First-principles data

With DFT-r2SCAN, we obtain for RuTl₂Cl₂Br₄ (C2/m) (-1.5% (010) biaxial strain) a volume of 28.7 Å³ per atom.